Computed values

AlN(101̄0) with one NH₂ on each top Al and one H on each top N, after 6.5 NH₂ per nm² are replaced by Br, reaction NH2(surface) + HBr(g) → Br(surface) + NH3(g), cell area 0.93 nm² / HSE06//r²SCAN+rVV10 (remark: not checked against measurements) / mean energy of reaction for building up this coverage from zero -0.60 eV / mean energy change of the reaction on going from 4.3 nm⁻² to this coverage -0.10 eV
reconstructed bare β-Si₃N₄(0001) after substitution of Br for N (4.0 N sites per nm², 3 Br per site), reaction N(surface) + 3/2 Br2(g) → 3 Br(surface) + 1/2 N2(g), cell area 1.50 nm² / rev-vdW-DF2//r²SCAN+rVV10 (remark: not checked against measurements; a rebuilt layer, which a real surface needn't reach; its edge-sharing tetrahedra may be unusually reactive) / mean energy of reaction for building up this coverage from zero -3.38 eV
F/Nb(110) with 3.3 F atoms nm⁻² adsorbed on the originally clean surface, reaction 1/2 F2(g) → F(surface), cell area 0.92 nm² / rev-vdW-DF2//r²SCAN+rVV10 (remark: r2SCAN+rVV10 missed its lab check) / mean energy of reaction for building up this coverage from zero -4.77 eV / mean energy change of the reaction on going from 1.1 nm⁻² to this coverage -4.81 eV
rearranged form of bare monoclinic ZrO2(001), after adsorbing 11.2 HCl per nm², reaction HCl(g) → HCl(surface, split or whole), 1.07 nm² cell / HSE06//r²SCAN+rVV10 (remark: not checked against measurements; a rebuilt layer, which a real surface needn't reach) / mean energy of reaction for building up this coverage from zero -0.94 eV / mean energy change of the reaction on going from 8.4 nm⁻² to this coverage -0.29 eV
I/Au(100) with 3.0 I atoms nm⁻² adsorbed on the originally clean surface, reaction I(g) → I(surface), cell area 1.34 nm² / rev-vdW-DF2//r²SCAN+rVV10 (remark: r2SCAN+rVV10 missed its lab check) / mean energy of reaction for building up this coverage from zero -2.40 eV
rearranged form of bare C54-TiSi₂(001), after adsorbing 11.5 I per nm², reaction I(g) → I(surface), cell area 1.57 nm² / r²SCAN+rVV10 (remark: not checked against measurements; a rebuilt layer, which a real surface needn't reach) / mean energy of reaction for building up this coverage from zero -2.33 eV
Cl-exchanged Ge(110):H (one H per top Ge atom) with 6.6 H per nm² converted to Cl, reaction H(surface) + HCl(g) → Cl(surface) + H2(g), cell area 1.36 nm² / rev-vdW-DF2//r²SCAN+rVV10 (remark: r2SCAN+rVV10 missed its lab check on metals) / mean energy of reaction for building up this coverage from zero -0.59 eV / mean energy change of the reaction on going from 4.4 nm⁻² to this coverage -0.35 eV
initially bare 4H-SiC(112̄0) after adsorption of 7.5 HCl per nm², reaction HCl(g) → HCl(surface, split or whole), cell area 1.07 nm² / rev-vdW-DF2//r²SCAN+rVV10 (remark: r2SCAN+rVV10 missed its lab check on metals) / mean energy of reaction for building up this coverage from zero -3.26 eV / mean energy change of the reaction on going from 3.7 nm⁻² to this coverage -3.14 eV
initially bare (110)-oriented GaAs after a surface uptake of 0.7 × 10¹⁴ HCl/cm², reaction HCl(g) → HCl(surface, split or whole), cell area 1.35 nm² / r²SCAN+rVV10 (remark: this method missed its lab check on metals) / mean energy of reaction for building up this coverage from zero -1.32 eV
diamond(100)-(2×1), with one H on each dimer atom, after replacing 1.0 H per nm² by F, reaction H(surface) + 1/2 F2(g) → F(surface) + 1/2 H2(g), cell area 1.01 nm² / r²SCAN+rVV10 (remark: this method missed its lab check on metals) / mean energy of reaction for building up this coverage from zero -2.17 eV
O-covered ZrN(100) at a coverage of 2.4 O atoms/nm², starting from the clean surface, reaction O(g) → O(surface), cell area 0.84 nm² / rev-vdW-DF2//r²SCAN+rVV10 (remark: not checked against measurements; a rebuilt layer, which a real surface needn't reach) / mean energy of reaction for building up this coverage from zero -6.44 eV
fluorinated MgO(111) with 13.1 bridging fluorine atoms per nm², after uptake of 2.2 HF per nm², reaction HF(g) → HF(surface, split or whole), cell area 0.92 nm² / RPBE//r²SCAN+rVV10 (remark: not checked against measurements) / mean energy of reaction for building up this coverage from zero -0.06 eV / mean energy change of the reaction on going from 1.1 nm⁻² to this coverage -0.10 eV